At the r²SCAN level, CaSc2ZrO6 [R3] shows a net magnetic moment of 0.00 μB/atom. At the r²SCAN level, CaFe2HgAs2 [P4mm, No. 99] shows a net magnetic moment of 0.00 μB/atom. At the r²SCAN level, TlBiF6 [P-6m2] shows a net magnetic moment of 0.00 μB/atom. At the r²SCAN+rVV10 level, Cs4TlBr5 [R-3m, No. 166] shows a net magnetic moment of 0.00 μB/atom. According to GGA-PBEsol, pyrargyrite Ag3SbS3 [R3c, No. 161] has a net magnetic moment of 0.00 μB/atom. At the r²SCAN level, RhTe4 [P21/c] shows a net magnetic moment of 0.00 μB/atom. According to HSE, Cs2NbSBr5 [I4mm] has a net magnetic moment of 0.00 μB/atom. According to GGA-PBE, Sr2Sb2O2Se3 [C2/m] has a net magnetic moment of 0.00 μB/atom.